First-principles data

Compound & Symmetry & System & Theory & Remark & ΔE_sub [eV] \\
\hline
SnSi₇ & P-43m & B incorporated on the Si sublattice (BSi) (next to 4 Si), substitution level 1/28 & PBE & doubtful & 0.76 \\
Ti2NbCAs2 & P3m1 & Bi substituting for Ti (6-fold site), 1 in 8 & SevenNet-0 (machine-learned potential) & - & 3.43 \\